With PET-MAD-S 1.6 (machine-learned potential), we obtain for Cu3AuAg2Zn8 (Pm) (at 2.5 GPa) (remark: doubtful: the cell's symmetry or starting geometry may have kept it from a lower structure) an atomic volume of 14.2 A^3/atom.

Calculations on ordered Hg$_{0.5}$Zn$_{0.5}$S$_{0.25}$Te$_{0.75}$ (Pmmm, #47) with HSE yield an average DOS within approximately ±0.2 eV of the Fermi level of 0.205 states/eV per atom.

With PET-MAD-S 1.6 (machine-learned potential), we obtain for lead metastannate (R$\bar{3}$, #148) (remark: doubtful: it relaxed to a cell whose proportions differ from the given one's by over 8%) a modulus of rigidity (Hill average) of 23.33 GPa, a VRH Young's modulus of 58.55 GPa, an elastic stiffness coefficient c$_{11}$ of 150.6 GPa, an elastic stiffness coefficient c$_{12}$ of 60.03 GPa, an elastic stiffness coefficient c$_{13}$ of 20.56 GPa and an elastic stiffness coefficient c$_{33}$ of 21.35 GPa.

Calculations on CsHI$_{2}$ (I4/mcm, #140) (-1.5% uniaxial strain along [100], other dimensions held) with HSE yield a theoretical lowest direct band-gap energy E$_{dir}$ of 4.813 eV, a hole effective mass m$_{h}$* harmonically averaged over directions of 1.128 mₑ, an energy difference ΔE with respect to the unstrained lattice of 0.413 meV per atom and an applied uniaxial stress (σ > 0 for tension) of -0.203 GPa.